r2SCAN+SOC predicts that Lu5Pb3 [P63/mcm, No. 193] (r2SCAN-optimized geometry) has a specific Sharvin conductance, (0001) plane of 0.207 ×10¹⁵ S/m², a specific Sharvin conductance, (10-10) plane of 0.139 ×10¹⁵ S/m², a specific Sharvin conductance, (11-20) plane of 0.142 ×10¹⁵ S/m² and a specific Sharvin conductance, (10-11) plane of 0.186 ×10¹⁵ S/m².